Calculated properties

monoclinic lead uranium sulfide (Pb3US6) (#14)
functional: r²SCAN+rVV10
3p orbital population per S atom (occupied states): 4.5
DOS-weighted average of E − E_VBM over occupied S 3p states: -2.25 eV

tetragonal La2Pd4Zn3In intermetallic (#115)
functional: r²SCAN
nearest-neighbour bond length d(Pd–Zn): 2.51 Å
nearest-neighbour bond length d(Pd–In): 2.69 Å
nearest-neighbour bond length d(La–Pd): 3.26 Å

Cs4KPu3O12 (Immm)
functional: r²SCAN shifted to the HSE06 gap
refractive index n (λ → ∞): 2.13
high-frequency dielectric constant: 4.53
refractive index at 589 nm: 2.39
Δn (long-wavelength limit): 0.137
birefringence value (Δn) at λ = 589 nm: 0.464
energy at which direct absorption first reaches 1 per micrometre: 2.28 eV

tetragonal Y4ScIn5 intermetallic (#123)
functional: r²SCAN
resistivity × MFP, worst axis: 42.9 ×10⁻¹⁶ Ω m²